Task: estimate the GGA-PBEsol result for the perovskite BaZrS$_{3}$(001) surface (6.9 Å slab).
Answer: ionization potential 6.00 eV

Q: What does HSE06@PBE give for the c-BN(110) surface (5.1 Å slab)?
A: The ionization potential is 7.43 eV.

Task: estimate the PBE+D3(BJ) result for the beta-Si$_{3}$N$_{4}$(0001) surface (7.3 Å slab).
Answer: ionization potential 5.77 eV

Task: estimate the GGA-PBEsol result for a (100)-oriented film of ordered Sc$_{0.6}$In$_{0.4}$N (thickness ≈ 9 Å, indexed as {211} in the underlying cubic cell, Al substituted for the outermost Sc).
Answer: ionization potential 4.64 eV

Task: estimate the GGA-PBEsol result for the zinc-blende CdSe(110) surface in F$\bar{4}$3m (4.3 Å slab).
Answer: ionization potential 5.71 eV
Measurements on CdSe (phase not stated) find an ionisation energy of 6.62 eV (single crystal, (110) face, 1x1 surface).

Task: estimate the GGA-PBEsol result for the NaLuS$_{2}$(11$\bar{2}$0) surface in R$\bar{3}$m (7.7 Å slab).
Answer: ionization potential 5.12 eV

Q: What does PBE+D3(BJ) give for a two-dimensional (2D) nanosheet of tetragonal LaOBiS$_{2}$ (1L)?
A: The ionization potential is 5.15 eV.

Q: What does GGA-PBEsol give for the B1 YN(001) surface (12.1 Å slab)?
A: The ionization potential is 3.27 eV.

Task: estimate the r2SCAN+D3(BJ) result for a two-dimensional (2D) nanosheet of ZrSnS$_{4}$ in P2/m (2-layer stack).
Answer: ionization potential 6.91 eV

Q: What does GGA-PBEsol give for a (11$\bar{2}$0)-oriented film of CaAl$_{2}$Si$_{2}$ (thickness: approx. 8 Å)?
A: The ionization potential is 3.76 eV.

Task: estimate the GGA-PBEsol result for a two-dimensional (2D) nanosheet of GeS (remark: doubtful: it relaxed to a cell whose proportions differ from the given one's by over 8%).
Answer: ionization potential 4.59 eV

Q: What does GGA-PBEsol give for Ge substituting for Al in a sheet of AlCl3 (25% Ge)?
A: The ionization potential is 6.29 eV.